Computed values

formula & system & functional & remark & result \\
\hline
F-terminated amorphous HfO2 (6.7 F nm⁻²) & reaction Ru(tmm)(CO)3 → Ru(tmm)(CO)2* + CO (Ru(tmm)(CO)3 = tricarbonyl(trimethylenemethane)ruthenium) at a full inhibitor layer of butanethiol (bound by BuSH + F* → C4H9S* + HF; 4.2 per nm²), less one molecule per cell,, 1.19 nm² cell & HSE06-D3(BJ)//r2SCAN+rVV10 & not checked against measurements; one patch of a glass that a learned potential made; the slab has a lower form & saddle-point energy relative to the isolated reactants 1.11 eV; activation energy from the adsorbed state 1.88 eV; change in transition-state energy due to the inhibitor (inhibited − uninhibited, most favorable site on each) 0.33 eV; ΔE_r for forming the adsorbed products from the non-interacting reactants 0.92 eV; overall energy change of reaction from isolated reactants to isolated products 0.94 eV \\
bare W(110) & reaction C4H9S* + H2O → BuSH + OH* at a full inhibitor layer of butanethiol (bound by BuSH → C4H9S* + ½ H2; 6.1 per nm²), 1.48 nm² cell & r2SCAN+rVV10 & - & net Bader charge of the reacting S atom at the TS -0.34 e; net Bader charge of the reacting O atom at the TS -1.20 e; net Bader charge of the reacting H atom at the TS 0.31 e \\
bare Cu(100) surface & inhibitor layer of butanethiol (bound by BuSH → C4H9S* + ½ H2), 1.01 nm² cell & RPBE//r2SCAN+rVV10 & r2SCAN+rVV10 missed its lab check on layers' densities and losses & incremental reaction energy per molecule from 0 to 1 molecules per nm² -0.62 eV \\
adsorbate-free Si0.5Ge0.5(100) with p(2×2) dimer buckling & reaction Si3H8 → SiH2(SiH3)* + SiH3*, 1.22 nm² cell, gas at 10 Pa & transition-state theory on r2SCAN+rVV10 & this method missed its lab check on sticking probabilities; a higher saddle may lie on the way; a lower path may exist; an unconfirmed saddle; one random arrangement of the alloy; with estimated vibrations & log10 of the first-order pre-exponential factor for reaction of the adsorbed species in s⁻¹ at 250 °C 11.6; log10(k/s⁻¹) from the adsorbed state at 250 °C 10.0 \\
amorphous SiO2 with 4.1 F per nm² & bis(ethylbenzene)molybdenum adsorbed, 1.45 nm² cell & rev-vdW-DF2//r2SCAN+rVV10 & not checked against measurements; a structure isn't fully relaxed; one patch of a glass that a learned potential made; the slab has a lower form & molecular E_ads, negative for exothermic adsorption -0.65 eV \\
Ru(chd)(CO)3-dosed a-Al2O3, 7.2 OH/nm², i.e. Ru(chd)(CO)3 → Ru(chd)(CO)2* + CO & H2 adsorbed, 1.11 nm² cell & transition-state theory on r2SCAN+rVV10 & not checked against measurements; one patch of a glass that a learned potential made; the slab has a lower form & molecular desorption activation energy from the local Arrhenius slope at 250 °C 0.02 eV; log10 of the attempt frequency for molecular desorption in s⁻¹ at 250 °C 13.2; lg(k_des/s⁻¹), molecular desorption, T = 250 °C 13.0; lg(k_des/s⁻¹), molecular desorption, T = 350 °C 13.0; lg(k_des/s⁻¹), molecular desorption, T = 450 °C 13.0 \\
bare TiN(100) & reaction [C5H4N]* + Mo(cht)(CO)3 → [C5H4N]Mo(cht)(CO)2* + CO (Mo(cht)(CO)3 = tricarbonyl(cycloheptatriene)molybdenum) at a full inhibitor layer of pyridine (bound by pyridine → C5H4N* + ½ H2; 4.5 per nm²), less one molecule per cell,, 1.78 nm² cell & rev-vdW-DF2//r2SCAN+rVV10 & not checked against measurements; a spectator ligand has slipped on or left its metal & saddle-point energy relative to the isolated reactants 2.49 eV; overall energy change of reaction from isolated reactants to isolated products 2.15 eV \\
non-crystalline Si3N4 with 4.3 surface NH2 and 4.3 surface NH per square nanometer & reaction N-H* + HfCl4 → N-HfCl3* + HCl at a full inhibitor layer of (3-aminopropyl)triethoxysilane (bound by APTES → SiC9H22NO3* + H*; 1.7 per nm²), 1.16 nm² cell & r2SCAN+rVV10 & not checked against measurements; its edge-sharing tetrahedra may be unusually reactive; one patch of a glass that a learned potential made; the reference layer relaxed to a lower form; the slab has a lower form & saddle-point energy relative to the isolated reactants -0.39 eV; activation energy from the adsorbed state 1.46 eV; change in transition-state energy due to the inhibitor (inhibited − uninhibited, most favorable site on each) 0.90 eV \\
bare cubic TaN(100), distorted & bis(acetylacetonato)dioxomolybdenum adsorbed, 1.54 nm² cell & optB88-vdW//r2SCAN+rVV10 & not checked against measurements; a structure isn't fully relaxed; crowded by its periodic images; its electronic state is in doubt; the adsorbed molecule has a nearly broken bond; the ideal slab's distortion is peculiar to this cell & molecular E_ads, negative for exothermic adsorption -7.49 eV \\
amorphous MoO3 with 4.1 OH/nm² (native-oxide model for Mo) after O-H* + MoOF4 → O-MoOF3* + HF & reaction MoOF3* + H2 → MoHF3(OH)*, 1.46 nm² cell, gas at 10 Pa & transition-state theory on optB88-vdW//r2SCAN+rVV10 & not checked against measurements; from a constrained structure, not a true saddle; one patch of a glass that a learned potential made; the precursor's own reaction is doubtful; the product can fall back, so it assumes a further step that takes 1 s; with estimated vibrations & log10 of the net turnover frequency in s⁻¹ at 150 °C, neglecting competing reactions -23.6; log10 of the net turnover frequency in s⁻¹ at 250 °C, neglecting competing reactions -21.0; log10 of the net turnover frequency in s⁻¹ at 350 °C, neglecting competing reactions -19.3; log10 of the net turnover frequency in s⁻¹ at 450 °C, neglecting competing reactions -18.0 \\
bare Ru(0001) surface & H2O adsorbed on a full inhibitor layer of N,N-dimethylaniline (bound by PhNMe2 → C8H10N* + ½ H2; 1.9 per nm²), 1.57 nm² cell & r2SCAN+rVV10 & - & change in the cell's dipole moment on adsorption (positive if its positive end points outward) -0.04 e Å; adsorption-induced work function change 0.05 eV; zero-point vibrational energy correction to E_ads 0.04 eV; harmonic adsorption entropy at 250 °C and 1 bar -115 J/(mol K) \\
bare Mo(110) & reaction Mo(CO)6 → Mo(CO)5* + CO* at a full inhibitor layer of (dimethylamino)dimethyl(octyl)silane (bound by SiMe2(nOct)(NMe2) → SiC12H28N* + ½ H2; 2.6 per nm²), 1.54 nm² cell, gas at 10 Pa & transition-state theory on optB88-vdW//r2SCAN+rVV10 & not checked against measurements; from a constrained structure, not a true saddle; other bonds change too; the inhibitors move aside, over an unknown barrier; the top may be a constrained point on the way into the layer; with estimated vibrations & log10(k/s⁻¹) from the adsorbed state at 250 °C -25.3 \\
bare Co(0001) & reaction Ru(acac)2(CO)2 → Ru(acac)2(CO)* + CO* (Ru(acac)2(CO)2 = bis(acetylacetonato)dicarbonylruthenium), 1.47 nm² cell & RPBE//r2SCAN+rVV10 & r2SCAN+rVV10 missed its lab check on barriers; crowded by its periodic images; the adsorbed molecule has a nearly broken bond & activation energy from the adsorbed state 0.34 eV \\
bare C54-phase TiSi2(001) & reaction C5H13O2Si* + H2O → C5H14O3Si + H* at a full inhibitor layer of trimethoxy(propyl)silane (bound by Si(nPr)(OMe)3 → SiC5H13O2* + CH3O*; 1.3 per nm²), 1.57 nm² cell & r2SCAN+rVV10 & this method missed its lab check on layers' densities and losses; other bonds change too; the slab has a lower form & ΔE_r for forming the adsorbed products from the non-interacting reactants -0.88 eV; overall energy change of reaction from isolated reactants to isolated products 0.74 eV; byproduct desorption energy, E_des 1.62 eV \\
TiC(100) (bare) versus OH-terminated a-SiO2 at 4.1 per nm² & initial uptake of tricarbonyl(trimethylenemethane)ruthenium with no inhibitor, precursor at 10 Pa & transition-state theory on optB88-vdW//r2SCAN+rVV10 (no better than guessing on published processes) & r2SCAN+rVV10 missed its lab check on sticking probabilities; first steps on ideal surfaces, not a film's selectivity; one patch of a glass that a learned potential made; the limits are for a further step that takes 1 s or no time; the reference surface relaxed to a lower form; the slab has a lower form; this approach missed its lab check on selectivity; uptake on TiC(100) may be too low & lower bound on log₁₀(r_TiC(100)/r_SiO2) at 150 °C 2.1; lower bound on log₁₀(r_TiC(100)/r_SiO2) at 250 °C 1.3; lower bound on log₁₀(r_TiC(100)/r_SiO2) at 350 °C -0.2; upper limit of lg(R_TiC(100)/R_SiO2) at T = 150 °C 4.6; upper limit of lg(R_TiC(100)/R_SiO2) at T = 250 °C 5.5; upper limit of lg(R_TiC(100)/R_SiO2) at T = 350 °C 6.4 \\